monoclinic HfO2(001) on amorphous SiO2, O atom (bonded to 1 Si at 1.59 Å and 1 Hf at 1.99 Å with an angle of 141°; 4.6 Å from the defect's centre; 1.3 Å into the amorphous SiO2 from the interface) at an O vacancy (charge -1; spin moment 1 μB; 0.6 Å into the amorphous SiO2 from the interface) in a stack | PBEsol ΔSCF on HSE06 geometries (remark: atoms' shifts narrowly missed their lab check; one small model of the interface; the mean of any spin-split line; includes this model's interface dipole) | O 1s XPS chemical shift from the mean line inside the monoclinic HfO₂ layer of the defect-free stack: -0.33 eV